Within r²SCAN-D4//ωB97X-D3(BJ), the gas-phase ion-pair formation e⁻ + InMeF2 → InMeF⁺ + F⁻ + e⁻ (remark: not checked against measurements) is found to have a thermochemical threshold energy at 0 K of 8.67 eV. Within rev-vdW-DF2//r²SCAN+rVV10, the etch reaction InF3(s) + 3 HNMe2(g) → In(NMe2)3(g) + 3 HF(g) of bulk InF3 crystal [R-3c] (remark: only r2SCAN+rVV10 has a lab check's verdict) is found to have an overall reaction energy per atom removed of 4.55 eV. the reaction Al(N(CH3)2)2(CH3)* → Al(N(CH3)2)(CH3)* + N(CH3)2* on Al-terminated Al3Ta(110) was studied in RPBE//rev-vdW-DF2 (remark: this method puts whole depositions too far uphill), where its reaction energy (each species adsorbed separately) equals 0.10 eV. a single gas-phase pair of neutral Cs and Os atoms (lowest electronic state found, classical scattering, repulsive part of the potential, vs. center-of-mass energy) was studied in scalar-relativistic MP2 (remark: not checked against measurements; less sure, as one determinant describes the pair poorly), where its momentum-transfer cross section (at 300 eV) equals 3.83 Å², its momentum-transfer cross section (at 1000 eV) equals 2.23 Å² and its momentum-transfer cross section (at 3000 eV) equals 1.25 Å². the gas-phase reaction AuMe3(PMe3) → AuMe2(PMe3) + Me was studied in a collision-limit estimate on PBE0-D3(BJ) (remark: not checked against measurements), where its log10 of an upper bound on the high-pressure rate constant in s⁻¹ (200 °C) equals -6.7, its log10 of an upper bound on the high-pressure rate constant in s⁻¹ (300 °C) equals -2.2 and its log10 of an upper bound on the high-pressure rate constant in s⁻¹ (400 °C) equals 1.0. Within r²SCAN on HSE06 geometries, Mn on Ga's site in InGaZnO4 [P2/m] (Ga and Zn ordered in rows, charge 0, spin 2, about Cs symmetry, nucleus: Ga with 5 O at 1.87 to 2.18 Å, 3.33 Å from the atom with the most spin, mean of 2 alike) (remark: the isotropic part lacks core polarization; in a test radical the isotropic part was over 25% off the all-electron value) is found to have an isotropic ⁶⁹Ga hyperfine coupling a of 15.7 MHz and an axial ⁶⁹Ga hyperfine coupling b (A∥ = a + 2b) of 0.72 MHz. A pair made of the hydrogen interstitial and a germanium-for-aluminum substitution in alpha-Al2O3 (charge -2, atom: O with 3 Al at 1.80 to 1.91 Å and 1 Ge at 2.04 Å, 2.0 Å from the defect) was studied in PBEsol ΔSCF on r²SCAN geometries (remark: such values missed their lab check), where its core-level O 1s binding-energy shift (relative to the perfect crystal) equals -1.55 eV. Trihydrido(trimethylamine)aluminium adsorbed on bare Cu(111) slab (in-plane cell area 0.88 nm²) was studied in RPBE//r²SCAN+rVV10 (remark: not checked against measurements), where its molecular adsorption energy (negative if bound) equals -0.43 eV.